DFT results

crystal & case & method & remark & result \\
\hline
the gas-phase reaction Al(nPr)Cl2 → AlHCl2 + propene & - & CCSD(T)//PBE0-D3(BJ) & not checked against measurements & reaction enthalpy at 298 K 116.1 kJ/mol \\
gas-phase reaction CH3C(CH2)NCH2 → CH3CCH2 + CH2N & - & PBE0-D3(BJ) & not checked against measurements & reaction enthalpy at 298 K 347.6 kJ/mol; reaction entropy at 298 K and 1 bar 180 J/(mol K) \\
gas-phase reaction Al(N(CH3)2)Br2 → AlBr2 + N(CH3)2 & - & r²SCAN-D4//PBE0-D3(BJ) & not checked against measurements & reaction enthalpy at 298 K 351.7 kJ/mol \\
protolytic elimination of HF from WF$_6$ + H$_2$O$_2$ to form W(OOH)F$_5$ in the gas phase & - & ωB97M-V//ωB97X-D3(BJ) & this method missed its lab check on transition metals' reaction enthalpies & reaction enthalpy at 298 K 22.3 kJ/mol; Gibbs energy of reaction at 100 °C and 1 bar 26.4 kJ/mol; Gibbs energy of reaction at 200 °C and 1 bar 27.4 kJ/mol; Gibbs energy of reaction at 300 °C and 1 bar 28.2 kJ/mol; Gibbs energy of reaction at 400 °C and 1 bar 28.9 kJ/mol \\
gas-phase reaction Sc(Me-amd)3 → Sc(Me-amd)2(CH3) + CH3NCNCH3 & Me-amd: N,N'-dimethylacetamidinate & PBE0-D3(BJ) & not checked against measurements & reaction enthalpy at 298 K 275.4 kJ/mol; reaction entropy at 298 K and 1 bar 208 J/(mol K) \\
protolytic elimination of H$_2$ from AlH(CH$_3$)$_2$ + H$_2$O$_2$ to form Al(CH$_3$)$_2$(OOH) in the gas phase & - & PBE0-D3(BJ)//ωB97X-D3(BJ) & - & reaction enthalpy at 298 K -134.7 kJ/mol \\
gas-phase reaction SnH3(NEt2) → SnH2 + HNEt2 & - & ωB97M-V//PBE0-D3(BJ) & not checked against measurements & reaction enthalpy at 298 K 61.6 kJ/mol; Gibbs energy of reaction at 298 K and 1 bar 16 kJ/mol; Gibbs energy of reaction at 500 K and 1 bar -16 kJ/mol; Gibbs energy of reaction at 700 K and 1 bar -46 kJ/mol \\
gas-phase reaction SiH2(NEt2)2 + HF → SiH2F(NEt2) + HNEt2 & - & r²SCAN-D4//PBE0-D3(BJ) & not checked against measurements & reaction enthalpy at 298 K -93.1 kJ/mol \\
gas-phase reaction Hf(CH3)2Cp2 + SiH3OH → Hf(OSiH3)(CH3)Cp2 + CH4 & second reactant: a molecular model of a lone silanol, in its smallest model; surface modeled: silica & ωB97M-V//ωB97X-D3(BJ) & not checked against measurements & reaction enthalpy at 298 K -192.4 kJ/mol; Gibbs energy of reaction at 100 °C and 1 bar -183.5 kJ/mol; Gibbs energy of reaction at 200 °C and 1 bar -179.8 kJ/mol; Gibbs energy of reaction at 300 °C and 1 bar -175.8 kJ/mol; Gibbs energy of reaction at 400 °C and 1 bar -171.5 kJ/mol \\
the gas-phase reaction Zn(C2H5)(dmap) → Zn(dmap) + C2H5 & dmap: 1-dimethylamino-2-propoxide & PBE0-D3(BJ) & not checked against measurements & reaction enthalpy at 298 K 275.6 kJ/mol; reaction entropy at 298 K and 1 bar 191 J/(mol K) \\
gas-phase reaction Ni(EtCp)2 + NH3 → Ni(EtCp)(NH2) + EtCpH & - & ωB97M(2)//PBE0-D3(BJ) & not checked against measurements & reaction enthalpy at 298 K 150.2 kJ/mol \\
the gas-phase reaction Ti(NEt2)4 → Ti(NHEt)(NEt2)3 + C2H4 & - & PBE0-D3(BJ) & not checked against measurements & reaction enthalpy at 298 K 83.0 kJ/mol; reaction entropy at 298 K and 1 bar 174 J/(mol K) \\
gas-phase reaction SiHF3 → SiF3 + H & - & r²SCAN+rVV10//PBE0-D3(BJ) & not checked against measurements & reaction enthalpy at 298 K 398.4 kJ/mol \\
gas-phase reaction Ge2H6 + HF → GeH2(GeH3)F + H2 & - & ωB97M(2)//PBE0-D3(BJ) & - & reaction enthalpy at 298 K -35.9 kJ/mol \\
protolytic elimination of HCl from MoOCl$_4$ + HI to form MoOCl$_3$I in the gas phase & - & ωB97M-V//ωB97X-D3(BJ) & this method missed its lab check on transition metals' reaction enthalpies & reaction enthalpy at 298 K 1.8 kJ/mol; Gibbs energy of reaction at 100 °C and 1 bar -2.6 kJ/mol; Gibbs energy of reaction at 200 °C and 1 bar -3.5 kJ/mol; Gibbs energy of reaction at 300 °C and 1 bar -4.4 kJ/mol; Gibbs energy of reaction at 400 °C and 1 bar -5.3 kJ/mol \\
gas-phase reaction ReF6 + NH3 → ReF5(NH2) + HF & - & ωB97M(2)//PBE0-D3(BJ) & not checked against measurements; spin-orbit coupling is treated only roughly & reaction enthalpy at 298 K -20.9 kJ/mol \\
the gas-phase oxidative addition PtCl2(CO) + H2O → PtH(OH)Cl2(CO) & - & ωB97M-V//ωB97X-D3(BJ) & this method missed its lab check on transition metals' reaction enthalpies & reaction enthalpy at 298 K 57.4 kJ/mol; Gibbs energy of reaction at 100 °C and 1 bar 112.0 kJ/mol; Gibbs energy of reaction at 200 °C and 1 bar 126.3 kJ/mol; Gibbs energy of reaction at 300 °C and 1 bar 140.5 kJ/mol; Gibbs energy of reaction at 400 °C and 1 bar 154.3 kJ/mol \\
the gas-phase reaction CH3CH(CH3)NC(CH3)NC(CH3)CH3 → CH3C(CH3)NC(CH3)NH + CH3CHCH2 & - & ωB97M-V//PBE0-D3(BJ) & not checked against measurements & reaction enthalpy at 298 K 81.1 kJ/mol \\
gas-phase reaction TiF4 → TiF3 + F & - & rev-vdW-DF2//PBE0-D3(BJ) & - & reaction enthalpy at 298 K 608.6 kJ/mol \\
gas-phase reaction Al(C2H5)2F → Al(C2H5)2 + F & - & rev-vdW-DF2//PBE0-D3(BJ) & not checked against measurements & reaction enthalpy at 298 K 671.0 kJ/mol \\
gas-phase silyl group transfer between CuI and SiH$_4$ producing Cu(SiH$_3$) and HI & - & ωB97M-V//ωB97X-D3(BJ) & not checked against measurements & reaction enthalpy at 298 K 106.7 kJ/mol; Gibbs energy of reaction at 100 °C and 1 bar 102.6 kJ/mol; Gibbs energy of reaction at 200 °C and 1 bar 101.2 kJ/mol; Gibbs energy of reaction at 300 °C and 1 bar 99.7 kJ/mol; Gibbs energy of reaction at 400 °C and 1 bar 98.2 kJ/mol \\
gas-phase oxidative addition Ru(C2H5)Cp(CO) + SiH4 → RuH(C2H5)(SiH3)Cp(CO) & - & PW6B95-D3(BJ)//ωB97X-D3(BJ) & the same calculation in ωB97M-V missed its lab check on transition metals' reaction enthalpies; the bond is only partly broken in the product & reaction enthalpy at 298 K -81.1 kJ/mol \\
gas-phase formation of MoO(CH$_3$)Cl$_3$ and Al(CH$_3$)$_2$Cl from MoOCl$_4$ and Al(CH$_3$)$_3$ via ligand exchange & - & PBE0-D3(BJ)//ωB97X-D3(BJ) & not checked against measurements & reaction enthalpy at 298 K -82.5 kJ/mol \\
gas-phase abstraction Ni(tmeda)Cl2 + CH3 → Ni(CH3N(CH2)CH2CH2N(CH3)CH3)Cl2 + CH4 & tmeda: tetramethylethylenediamine & PBE0-D3(BJ)//ωB97X-D3(BJ) & the same calculation in ωB97M-V missed its lab check on transition metals' reaction enthalpies; spin-contaminated & reaction enthalpy at 298 K -94.9 kJ/mol \\